crystal, space group, method, remark, formation energy [eV/atom]
Ti2Au2Al3Ga, Fmmm, PBEsol, -, -0.53
ordered RuGe₀.₂Si₀.₈, "P4/mmm, No. 123", PBEsol, -, -0.62
TiTaIr₂, "P4/mmm, No. 123", HSE06, doubtful: it includes the strain energy of another functional's geometry, -0.91
Ti2Se, C2/m, r2SCAN, -, -0.90